Simulation summary

Compound, Symmetry, Case, Method, Electronic DOS in a window of about ±0.4 eV centered on the Fermi energy [states/eV per atom]
CoNi5S8, F-43m, -, r²SCAN, 0.537
Ta2W3C5, P-6m2, "Nb substituting for Ta, 25% Nb", HSE, 0.325